Computed values

| crystal | case | method | remark | E_seg, energy with the dopant at the segregated site minus that with it at the film center [eV per Mg] |
|---|---|---|---|---|
| vacuum-separated ZrO2 (001) slab containing 6 cation layers and constructed from the monoclinic structure (space group P21/c) | 2 × 1 lateral supercell, no passivation, Mg_Zr ×1 and V_O ×1 per 54 Å² cell, dopants in the outermost cation plane | r2SCAN on r2SCAN+rVV10 geometries | the same calculation in r2SCAN+rVV10 missed its lab check; the doped film is only metastable with the dopants in the middle | -1.373 |